Calculated properties

Task: estimate the RPBE//rev-vdW-DF2 result for CH3CHCHCH2(a) → CH2CHCHCH2(a) + H(a) on the Ru(10-11) facet.
Answer: E_TS − E_IS, with the adsorbed reactant as initial state 0.44 eV

Task: estimate the DFT-r2SCAN result for an O atom (neighbours Zn at 2.04 Å (which has 4 O), In at 2.11 Å (4 O), In at 2.16 Å (5 O), In at 2.22 Å (6 O); 3.15 Å from the defect) at an O vacancy (charge +1; the missing O was bonded to 1 In and 2 Ga; nearest metals Ga at 2.2 Å, In at 2.3 Å, Ga at 2.9 Å, In at 2.9 Å and Zn at 3.6 Å) in amorphous InGaZnO4 (a-InGaZnO4) (remark: a learned potential made the glass; this form is never the stable one in HSE06).
Answer: integrated s spin density within the atom's PAW sphere 0.005 electrons and p-electron spin moment of the atom within its PAW sphere 0.053 electrons

Q: What does PBE0-D3(BJ)//ωB97X-D3(BJ) give for the reactant complex of the gas-phase ligand exchange Al(CH3CH(CH3)O)(CH3)2 + AlH3 → AlH(CH3)2 + AlH2(CH3CH(CH3)O) (2S+1 = 1) (remark: not checked against measurements)?
A: The H(298 K) − ΣH(free reactants, 298 K) is -115.2 kJ/mol.

Task: estimate the B3LYP-D4/C-PCM with no outer waters result for [Ru(NH3)5(H2O)]²⁺ in aqueous solution (octahedral, spin multiplicity 1).
Answer: O-H bond distance (most positive H) 0.971 angstrom, zero-point vibrational energy (ZPVE) 576.5 kJ/mol and number of atoms coordinated to Ru 6

Q: What does RPBE give for the Σ53 (6-41)[11-2] symmetric tilt grain boundary in CsCl-type IrAl (remark: not checked against measurements)?
A: The interfacial work of separation is 2.48 J/m^2.

Task: estimate the optB88-vdW//rev-vdW-DF2 result for the reaction MoH2(EtCp)2* → MoH2(EtCp)* + (EtCp)* on Mo(110) (remark: the same calculation in rev-vdW-DF2 missed its lab check; it probably has a faster way to split).
Answer: E_TS − E_IS, with the adsorbed reactant as initial state 0.28 eV and transition-state energy relative to the gas-phase reactant -4.31 eV

Task: estimate the LC-ωPBE-D3(BJ)/SMD//B3LYP-D4 result for Si-Cl acid hydrolysis of SiH(SiH3)2-Cl with H3O⁺ (halogen-etched Si cluster model, aqueous) (explicit solvation by 3 extra waters, 1 molar etchant, direct channel, not via an adduct) (remark: this method missed its lab check; the change with temperature is unreliable; probably too high, as the hydronium must stay beside the bond).
Answer: per-bond log10 TST rate (rate in s⁻¹) for 1 M etchant at T = 80 °C -4.9 and per-bond log10 TST rate (rate in s⁻¹) for 1 M etchant at T = 160 °C -3.5

Task: estimate the PBE0-D3(BJ)//ωB97X-D3(BJ) result for the gas-phase dissociative ionization e⁻ + IrCp(NMe3) → Ir(NMe3)⁺ (rearranged) + Cp + 2 e⁻ (remark: not checked against measurements).
Answer: thermodynamic threshold (T = 0 K) 9.31 eV

Task: estimate the HSE06-D3(BJ)//r²SCAN+rVV10 result for the reaction Cl* + H* → HCl(g) (recombinative desorption) at the two atoms of one dimer (Si-Cl and Si-H) on otherwise clean Si(001)-2×1, with one Ga atom in the nearest like top site that isn't bonded to the site (2.36 nm² cell) (remark: r2SCAN+rVV10 missed its lab check on barriers; a lower path may exist; no saddle was found).
Answer: barrier height 2.88 eV

Q: What does PBEsol on HSE06 geometries give for the C interstitial in c-Si (charge -1, spin 1/2, about Cs symmetry, nucleus: Si with 4 Si at 2.36 to 2.44 Å, 5.72 Å from the atom with the most spin) (remark: the isotropic part lacks core polarization)?
A: The Fermi-contact hyperfine coupling a for silicon-29 is -65.4 MHz and the anisotropic ²⁹Si hyperfine constant b (A∥ = a + 2b) is -3.27 MHz.

Q: What does DFT (LDA) give for La/Al co-doped CaTiO3 perovskite (4 La replacing Ca and 4 Al replacing Ti per 8 f.u.) (one special quasirandom structure, stress-free, space group P1, pseudo-cubic axes ordered a ≤ b ≤ c) (remark: the same calculation in PBEsol on the r2SCAN+rVV10 structure missed its lab check)?
A: The electronic dielectric constant along a is 5.26, the clamped-ion permittivity along the b axis is 5.25 and the high-frequency relative permittivity parallel to the c axis is 5.32.

Q: What does transition-state theory on optB88-vdW//r²SCAN+rVV10 give for the reaction O-H* + HfCp(NMe2)3 → O-Hf(C5H5)(NMe2)2* + HNMe2 (HfCp(NMe2)3 = (cyclopentadienyl)tris(dimethylamido)hafnium) at a full inhibitor layer of isopropanol (bound by iPrOH + OH* → C3H7O* + H2O; 5.0 per nm²), less one molecule per cell, on amorphous HfO2 with 6.7 OH/nm² (1.19 nm² surface unit cell, gas-phase pressure of 10 Pa) (remark: not checked against measurements; from a constrained structure, not a true saddle; one patch of a glass that a learned potential made; the final products' energy is unknown; with estimated vibrations)?
A: The log10 of the net turnover frequency in s⁻¹ at 150 °C, neglecting competing reactions is -47.6, the log10 of the net turnover frequency in s⁻¹ at 250 °C, neglecting competing reactions is -39.9 and the log10 of the net turnover frequency in s⁻¹ at 350 °C, neglecting competing reactions is -34.6.

Task: estimate the optB88-vdW//rev-vdW-DF2 result for AlClI(ads) on Al3Sc(111) with Al/Sc termination (remark: the same calculation in rev-vdW-DF2 missed its lab check).
Answer: ΔE_f [Al(s), HCl(g), HI(g), H2(g) reference] -3.53 eV

Q: What does ωB97M-V/C-PCM//B3LYP-D4 give for the aqueous cleavage of the Si-F bond of SiH2(SiH3)-F (a cluster model of silicon after a halogen's etch) by water (3 further explicit waters, in pure water, associative path) (remark: this method missed its lab check)?
A: The Gibbs free energy of the reactant complex relative to the separated reactants at 25 °C is 19.1 kJ/mol, the Gibbs energy change from the separated reactants to the first intermediate (adduct) at 25 °C is 18.9 kJ/mol, the relative free energy at 25 °C of the adduct formed as the second intermediate, with the sum of the isolated reactants set to zero is 75.9 kJ/mol and the Gibbs free energy of the product complex relative to the separated reactants at 25 °C is 34.2 kJ/mol.

Q: What does r²SCAN+rVV10 give for wurtzite AlN with Sc on 41.7% of the cation sites ((0001) film at +3% biaxial strain, one quasi-random Al28Sc20N48 cell, lowest unconstrained path found for polarization reversal in 48 formula units)?
A: The transition-state volume per cation is 22.99 Å3, the c/a ratio at the transition state is 1.342 and the calculated VBM–CBM gap (at the transition state) is 1.99 eV.

Task: estimate the DFT-r2SCAN result for Co incorporated on the Si sublattice in platinum silicide (PtSi) (Pnma) (remark: not checked against measurements; the crystal distorts easily, so it may depend on the cell).
Answer: formation energy relative to the most stable Co site in the extreme Pt-rich limit, where a native defect has zero formation energy 1.17 eV, formation energy relative to the most stable Co site in the extreme Si-rich limit, where a native defect has zero formation energy 2.28 eV and defect formation energy relative to the lowest-energy Co site, with chemical potentials halfway between their extremes 1.72 eV

Task: estimate the DFT-HSE06 result for a Ga-on-As antisite in zincblende GaAs (-1 charge state, S = 1/2, near-C3v symmetry).
Answer: summed spin population Σρ(As) 0.38 electrons and summed spin population Σρ(Ga) 0.62 electrons

Task: estimate the HSE06 on r²SCAN geometries result for an H atom (neighbours In at 1.75 Å (which has 4 O), In at 1.92 Å (5 O); nearest O at 2.40 and 2.50 Å) at interstitial H (charge -1; as H on metal; nearest metals In at 1.8 Å, In at 1.9 Å, Zn at 2.9 Å, In at 3.0 Å and Zn at 3.4 Å) in amorphous In-Zn oxide (In:Zn = 2:1) (remark: such values missed their lab check, which had only other elements; a learned potential made the glass; usually not the lowest form at this charge).
Answer: ²H quadrupole coupling constant C_Q 0.085 MHz and electric-field-gradient (EFG) asymmetry η 0.12

Q: What does B3LYP-D4/C-PCM give for the second transition state in the aqueous cleavage of the Sn-O bond of Sn(CH3)(OH)2-OSn(OH)2CH3 (a cluster model of a tin-oxo resist) by oxalic acid (3 further explicit waters, etchant at 1 mol/L, a path on which the metal first binds the new group; at this point: Sn-O forms)?
A: The Sn–O distance to the leaving group is 1.966 angstrom, the abs(ν_imag) is 60 1/cm, the incipient Sn–O bond length is 3.179 angstrom and the bond angle between the attacking and departing groups is 72 degrees.

Q: What does a collision-limit estimate on ωB97M(2)//PBE0-D3(BJ) give for the gas-phase reaction Cu(dmp)2 → Cu(dmp) + dmp (dmp: 3-dimethylaminopropyl) (remark: not checked against measurements)?
A: The common logarithm of an upper bound on the high-pressure-limit rate constant in s⁻¹ at 200 °C is -0.3, the common logarithm of an upper bound on the high-pressure-limit rate constant in s⁻¹ at 300 °C is 3.6 and the common logarithm of an upper bound on the high-pressure-limit rate constant in s⁻¹ at 400 °C is 6.2.

Q: What does ωB97M-V//ωB97X-D3(BJ) give for gaseous Ni(C2H4)(CO) (name: carbonyl(ethylene)nickel) (remark: not checked against measurements)?
A: The EA (vertical) is 0.16 eV.

Q: What does DFT-r2SCAN give for Zr5Sb3Se (P63/mcm)?
A: The unit-cell parameter a is 8.560 angstrom and the unit-cell edge length c is 6.114 angstrom.

Task: estimate the r²SCAN+rVV10//rev-vdW-DF2 result for CHOH* dissociation to HCO* and H* on the Mo/N termination of β-Mo2N(001) (remark: the same calculation in rev-vdW-DF2 missed its lab check; the program warned about an electronic state).
Answer: E_TS − E_IS, with the adsorbed reactant as initial state 0.73 eV

Q: What does r²SCAN + dilute-defect thermodynamics give for zirconium silicide (ZrSi2) (Cmcm) (0.2 at.% Si-rich) (remark: this method missed its lab check on diffusion in compounds)?
A: The E_a,eff for V_Si-mediated diffusion along [001] at 300 °C (formation + migration) is 2.02 eV, the effective activation energy for diffusion along c via the Zr antisite-vacancy pair at 300 °C (formation + migration) is 8.64 eV and the effective diffusion activation energy, interstitial Si, c direction, 300 °C, including formation and migration contributions is 3.33 eV.

Task: estimate the rev-vdW-DF2 result for Cu substituting for one Ir atom 4.6 Å beneath the stepped Ir(211) surface.
Answer: Cu z-coordinate relative to the top atoms of the clean slab (positive towards vacuum) -4.60 angstrom, off-site displacement of Cu 0.01 angstrom, shortest Cu–Ir distance 2.70 angstrom, Bader net atomic charge Q(Cu) 0.33 e and maximum atomic displacement d_max in the host 0.03 angstrom

Task: estimate the DFT-r2SCAN result for a Zn atom (neighbours O at 2.01, 2.01, 2.02, 2.13 and 2.43 Å; nearest metal Ga at 3.01 Å; 2.42 Å from the defect) at interstitial H (charge +1; as a hydroxyl; nearest metals Zn at 2.4 Å, In at 2.6 Å, Ga at 2.6 Å, In at 2.7 Å and In at 2.8 Å) in amorphous indium gallium zinc oxide with an atomic ratio of In:Ga:Zn = 10:1:1 (remark: such values missed their lab check; a learned potential made the glass).
Answer: zinc-67 quadrupolar coupling C_Q 13.0 MHz and electric-field-gradient (EFG) asymmetry η 0.68

Task: estimate the RPBE ΔSCF on r²SCAN+rVV10 geometries result for an I atom (bonded to Co and Si of the surface; one of 2 alike) of reacted SiH2I2 (split into SiH2 (on Co and Si) and 2 × I (on Co and Si)) on bare CoSi2(111), ending in a Si-Co-Si trilayer (coverage 0.91 per nm²) (remark: its lab check passed, but had no case like this; other products may be lower).
Answer: Fermi-referenced I 3d5/2 XPS binding energy calibrated to a single measured peak 619.46 eV

Task: estimate the PBE0-D3(BJ) on r²SCAN+rVV10 geometries result for the reaction Zr-O + H2O → Zr-OH + H-O of one molecule with one Zr-O bond in non-crystalline Zr2Al2O7 (attack on Zr bonded to 8 O, cleaving one typical 2.06 Å bond to O that links 3 Zr, at 111° and 121° to that bond) (remark: not checked against measurements; a learned potential made the glass; other bonds change too; the search is unsure in glasses with a metal).
Answer: pre-reactive complex energy relative to the separated reactants (free molecule and empty glass) 0.66 eV

Q: What does rev-vdW-DF2//r²SCAN+rVV10 give for acetone adsorbed on amorphous SiO2 with 2.1 OSiMe3 and 2.1 OH per nm² (coverage 0.69 per nm², reacted: C4H9O (with CH3 from the surface, on Si)) (remark: not checked against measurements; one small patch, and a learned potential made the glass; the surface is metastable, as it has a lower form; other products may be lower)?
A: The E_ads for reactive adsorption from the gas phase (negative if exothermic) is -1.52 eV.

Task: estimate the harmonic transition-state theory on r²SCAN+rVV10//rev-vdW-DF2 result for the reaction chain-C6* → 2 CCC* on Si-terminated tetragonal WSi2(112) (chain-C6: a chain of bare carbon atoms) (remark: the same calculation in rev-vdW-DF2 missed its lab check on barriers; the surface itself rearranges).
Answer: lg(k_rev/s⁻¹) at 300 °C, site-normalised, unit coverages -8.0

Q: What does DFT-PBEsol give for N incorporated on the Si sublattice in MnP-type NiSi (Pnma) (remark: not checked against measurements)?
A: The relaxation volume is -4.5 Å3, the dE_f/dε for biaxial strain in the (001) plane, tension positive is 108 meV/% and the ∂E_form/∂ε for [100] uniaxial loading with free lateral relaxation, tensile strain positive is 12 meV/%.

Task: estimate the rev-vdW-DF2 result for Zn(C2H5)F* → ZnF* + C2H5* on Rh(111) (remark: this method missed its lab check; the saddle is mainly another motion than the bond's breaking).
Answer: E_TS − E_IS, with the adsorbed reactant as initial state 0.25 eV and transition-state energy relative to the gas-phase reactant -1.05 eV